DFT results

[DFT-PBEsol] ZnCd2Sn2Te5 (R3m, #160) (remark: without LO-TO splitting): top optical phonon = 162 cm⁻¹
[DFT-PBEsol] VGa3O7 (R3m, #160) (remark: doubtful): mean electron mass = 4.97 electron masses
[DFT (r2SCAN)] Zr3C2 (R-3m, #166): density of states within about 0.2 eV of the Fermi level = 0.427 states/eV per atom, Drude plasma energy (mean over directions) = 3.172 eV, Drude plasma energy (in the basal plane) = 3.497 eV, Drude plasma energy (along c) = 2.394 eV, resistivity times mean free path, ρλ (mean over directions) = 20.82 10⁻¹⁶ Ω m², resistivity times mean free path, ρλ (in the basal plane) = 17.28 10⁻¹⁶ Ω m²
[DFT-PBEsol] Li2CdSiSeTe3 (Cm): elastic Debye temperature = 175.6 K